DFT results

GaReCo$_2$ (space group Fm$\bar{3}$m) was studied in DFT-LDA, where its total magnetic moment per atom equals 0.52 μ_B/atom.